| formula | symmetry | case | functional | calculated highest occupied to lowest unoccupied eigenvalue gap [eV] |
|---|---|---|---|---|
| rutile tin dioxide | - | germanium-for-oxygen substitution, 25% Ge | HSE06 | 0.000 |
| SnIn₂Te | I-42d, no. 122 | zinc-for-indium substitution, 1 in 16 | PBEsol | 0.000 |
| Ga₆InSb₇ | P1, no. 1 | neutral vacant gallium site (site 1 of 6), 28-atom cell | rev-vdW-DF2 | 0.000 |
| trigonal selenium | P3₁21, no. 152 | substitutional aluminum, 11.1% Al | LDA | 0.000 |